DFT results

Within LDA, the (0 0 1) surface plane of TaIrSi (space group Pnma, no. 62) (10.9 Å thick film) (remark: doubtful: it includes the strain energy of another functional's geometry) is found to have a surface energy of 3.3 J/m².

The (1 0 0) surface plane of TiPd5Cu2 (space group I4/mmm, no. 139) (9.8 Å thick film) was studied in PET-MAD-S 1.6 (machine-learned potential), where its surface energy equals 1.9 J/m².

Within rMS-RPBEl, the (11-20) surface plane of Mg4IrPtSi2 (space group P-6m2, no. 187) (8.4 Å thick film) (remark: doubtful: it includes the strain energy of another functional's geometry) is found to have a surface energy of 1.2 J/m².

The (11-20) surface plane of Y2SiSe (space group R-3m, no. 166) (12.1 Å thick film) was studied in r2SCAN, where its surface energy equals 1.3 J/m².

Within r2SCAN+SOC, the (1 0 1) surface plane of rutile SnO2 (space group P4_2/mnm, no. 136) (5.3 Å thick film) (remark: doubtful: it includes the strain energy of another functional's geometry) is found to have a surface energy of 1.6 J/m².

Within PBEsol, the (10-10) surface plane of SrCa2O3 (space group P-3m1, no. 164) (9.0 Å thick film) is found to have a surface energy of 1.9 J/m².

The (1 1 0) surface plane of CoPtCu2 (space group P4mm, no. 99) (7.5 Å thick film) was studied in r2SCAN, where its surface energy equals 1.9 J/m².

Within PET-OMAD-S (machine-learned potential), the (0 0 1) surface plane of Pd8InGa2 (space group Immm, no. 71) (6.1 Å thick film) is found to have a surface energy of 1.6 J/m².

Within PBEsol, the (10-11) surface of BaCu4P2 (space group R-3m) (6.9 Å film) (remark: doubtful: the cells may differ in a second way, such as a distortion that only some of them made, so their differences needn't come from the stated change) is found to have a surface energy of 0.8 J/m².

Within HSE06, the (10-10) surface plane of Hf2N (space group P-3m1, no. 164) (16.7 Å thick film) (remark: doubtful: it includes the strain energy of another functional's geometry) is found to have a surface energy of 2.8 J/m².

The (1 1 0) surface plane of ScPt5Zn4 (space group P4/mmm, no. 123) (6.1 Å thick film) was studied in r2SCAN, where its surface energy equals 1.6 J/m².

The (1 0 0) surface plane of MgZnGa (space group C2/m, no. 12) (11.3 Å thick film) was studied in PET-MAD-S 1.6 (machine-learned potential), where its surface energy equals 0.9 J/m².

Within r2SCAN, the (0 0 1) surface plane of Cu2ZrSSeTe (space group C2/m, no. 12) (7.0 Å thick film) is found to have a surface energy of 0.4 J/m².

Within HSE06, the (0 1 0) surface plane of Ti2NiAs (space group P2_1/m, no. 11) (7.1 Å thick film) (remark: doubtful: it includes the strain energy of another functional's geometry) is found to have a surface energy of 2.1 J/m².

The (100) surface of Zr2Co2Au (space group P4/mbm) (10.3 Å film) was studied in r2SCAN+rVV10 (remark: doubtful: it includes the strain energy of another functional's geometry), where its surface energy equals 2.3 J/m².

The (0001) surface plane of MgAg3Zn3 (space group P6_3/m, no. 176) (9.0 Å thick film) was studied in LDA (remark: doubtful: it includes the strain energy of another functional's geometry), where its surface energy equals 1.5 J/m².